DFT results

* Y$_6$PtZn$_5$ [No. 65]: r²SCAN near-Fermi-level density of states (DOS, window half-width ≈ 0.4 eV) 0.629 states/eV per atom
* Sr3Cu2Ge3 [Cmcm]: r²SCAN near-Fermi-level density of states (DOS, window half-width ≈ 0.4 eV) 0.477 states/eV per atom
* filled skutterudite LaRu$_4$As$_{12}$, point defect Pb$_{As}$, 1 in 24: HSE06 near-Fermi-level density of states (DOS, window half-width ≈ 0.4 eV) 0.221 states/eV per atom
* Ti$_3$Al$_2$ [No. 166], substitutional vanadium on the titanium site (next to 6 Al and 8 Ti), 1 in 21: r²SCAN (remark: doubtful) near-Fermi-level density of states (DOS, window half-width ≈ 0.4 eV) 0.631 states/eV per atom, spin polarisation in the vicinity of the Fermi level -11.70 %, total spin magnetic moment of the cell 9.238 μB, largest local magnetic moment (spin contribution) 2.093 μB
* ZrTaNi$_4$Si$_4$ [No. 65]: LDA near-Fermi-level density of states (DOS, window half-width ≈ 0.4 eV) 0.559 states/eV per atom, alloy formation enthalpy from the I4/mmm parent compounds TaNi$_2$Si$_2$ and ZrNi$_2$Si$_2$ 5.734 meV/atom
* Ti2V8GeSi5 [P1], neutral H interstitial, 32-atom cell: LDA near-Fermi-level density of states (DOS, window half-width ≈ 0.4 eV) 0.785 states/eV per atom
* Rh$_4$CoAl$_5$ [No. 123], point defect Ru$_{Co}$, 1 in 4: PBEsol near-Fermi-level density of states (DOS, window half-width ≈ 0.4 eV) 0.271 states/eV per atom, spin polarisation in the vicinity of the Fermi level 1.08 %
* Mn$_6$B$_2$Si [No. 71]: r²SCAN near-Fermi-level density of states (DOS, window half-width ≈ 0.4 eV) 1.020 states/eV per atom
* YCu4Ga8 [C2/m], neutral Cu vacancy, 26-atom cell: BEEF-vdW near-Fermi-level density of states (DOS, window half-width ≈ 0.4 eV) 0.306 states/eV per atom
* α-tantalum hemicarbide, point defect Lu$_{Ta}$, 1 in 18: HSE12s near-Fermi-level density of states (DOS, window half-width ≈ 0.4 eV) 0.223 states/eV per atom
* SrPt$_4$B [No. 191], neutral point defect Va$_{Pt}$ (6-fold site), 36-atom cell: MS1 near-Fermi-level density of states (DOS, window half-width ≈ 0.4 eV) 0.484 states/eV per atom
* Zr$_2$VS$_4$Te$_2$, point defect Bi$_{Te}$ (next to 2 V and 1 Zr) in a sheet, 1 in 6: r²SCAN near-Fermi-level density of states (DOS, window half-width ≈ 0.4 eV) 0.247 states/eV per atom, spin polarisation in the vicinity of the Fermi level 64.11 %, total spin magnetic moment of the cell 4.667 μB, largest local magnetic moment (spin contribution) 1.734 μB
* Ag$_3$SeF$_2$ [No. 71], neutral point defect He$_{i}$, 30-atom cell: HISS near-Fermi-level density of states (DOS, window half-width ≈ 0.4 eV) 0.155 states/eV per atom
* CaMg$_2$La [No. 225], point defect Sc$_{Ca}$, 1 in 8: r²SCAN near-Fermi-level density of states (DOS, window half-width ≈ 0.4 eV) 0.871 states/eV per atom
* B20 nickel monosilicide [No. 198], point defect Ru$_{Si}$, 1 in 16: HSEsol near-Fermi-level density of states (DOS, window half-width ≈ 0.4 eV) 0.258 states/eV per atom
* YAl [Pm-3m], neutral Al-on-Y antisite, 32-atom cell: HSE06 near-Fermi-level density of states (DOS, window half-width ≈ 0.4 eV) 0.342 states/eV per atom
* Ta$_5$WC$_6$ [No. 12], neutral point defect Va$_{Ta}$ (site 3 of 3), 36-atom cell: HSE06 near-Fermi-level density of states (DOS, window half-width ≈ 0.4 eV) 0.209 states/eV per atom
* Ca3Ni4Sn4 [I-43m]: vdW-DF-C09 near-Fermi-level density of states (DOS, window half-width ≈ 0.4 eV) 0.629 states/eV per atom
* SrPuO$_4$ [No. 166], neutral point defect Pu$_{Sr}$, 24-atom cell: LDA+U (remark: doubtful) near-Fermi-level density of states (DOS, window half-width ≈ 0.4 eV) 0.398 states/eV per atom, spin polarisation in the vicinity of the Fermi level 63.46 %
* Hf$_2$FeIr [No. 123], point defect Zn$_{Fe}$, 1 in 8: r2SCAN+rVV10 near-Fermi-level density of states (DOS, window half-width ≈ 0.4 eV) 0.554 states/eV per atom, spin polarisation in the vicinity of the Fermi level 20.55 %, total spin magnetic moment of the cell 6.572 μB, largest local magnetic moment (spin contribution) 1.758 μB
* VZn$_3$Ga$_3$ [No. 166], point defect Al$_{Zn}$, 1 in 12: PBEsol near-Fermi-level density of states (DOS, window half-width ≈ 0.4 eV) 0.326 states/eV per atom
* Sc$_3$RuAl$_2$ [No. 123], point defect Ni$_{Ru}$, 1 in 4: LDA near-Fermi-level density of states (DOS, window half-width ≈ 0.4 eV) 0.480 states/eV per atom
* Y6As2P3Bi [C2]: HSE06 near-Fermi-level density of states (DOS, window half-width ≈ 0.4 eV) 0.080 states/eV per atom
* NbPtSi [Pnma]: vdW-DF2 near-Fermi-level density of states (DOS, window half-width ≈ 0.4 eV) 0.617 states/eV per atom